We ran r²SCAN+U on BaSr<sub>7</sub>Mo<sub>8</sub>O<sub>24</sub> (P2) and found that its NN Mo–O separation is 1.98 Å, its NN Sr–O separation is 2.55 Å and its NN Ba–O separation is 2.75 Å.